1. Ta3NbO10 (tantalum niobium oxide) [#6]: HSE06 hybrid DFT (remark: doubtful: it includes the strain energy of another functional's geometry) energy of mixing from Ta2O5 and Nb2O5 in the Pmmn structure 1.218 meV/atom
2. intermetallic Sc2Y (11-20) surface [#166], 8.4 Å thin film: GGA-PBEsol work function 3.09 eV
3. K3SbS4 (001) surface [#217], 11.5 Å thin film: PW91 electron affinity 3.29 eV
4. Ca2AsP5 [#8]: PET-OMAD-S (machine-learned potential) shear modulus (Hill average) 22.46 GPa, Young's modulus (Hill average) 58.76 GPa, highest zone-centre vibration of the computed cell 431.7 cm⁻¹, energy of mixing from CaAs3 and CaP3 in the C2/m structure 19.80 meV/atom, Poisson's ratio (Hill average) 0.308, longitudinal speed of sound in a polycrystal 4.989 km/s
5. intermetallic KZnBi [#129]: MS2 (remark: doubtful: it includes the strain energy of another functional's geometry) formation energy -0.23 eV per atom
6. Ge3Sn2Si3 [#8]: GGA-PBEsol volume 24.3 Å³ per atom
7. ilmenite-type SnCdO3 (0001) surface, 10.0 Å thin film: vdW-DF2 ionization energy 6.64 eV
8. RbBiO3 (rubidium bismuth oxide) [#221]: DFT-LDA volume 15.3 Å³ per atom